DFT results

Q: What does r2SCAN give for titanium niobium antimonide (Ti2NbSb) (P4/mmm)?
A: The formation energy per atom is -0.40 eV per atom.